First-principles data

r2SCAN+rVV10 gives an isolated slab with 8 metal-atom layers built from bulk ferroelectric Pca21 HfO2 in the (101) orientation (top and bottom surfaces each with 1 NH replacing oxygen per 36 Å² cell, polar direction c) (remark: not checked against measurements; it may have no barrier to the lower form; only metastable) a mean cation–O bond length for 2-coordinate O on the negatively polarized surface of 1.97 angstrom, a mean Bader charge on O atoms coordinated to 2 cations on the negatively poled surface of -1.25 e, a mean cation–O bond length for 3-coordinate O on the negatively polarized surface of 2.12 angstrom, a mean Bader charge on O atoms coordinated to 3 cations on the negatively poled surface of -1.32 e, an avg. OH–cation bond length (CN 2, negative polar face) of 2.22 angstrom and an average net Bader charge of 2-fold cation-coordinated OH at the negative polar surface of -0.70 e.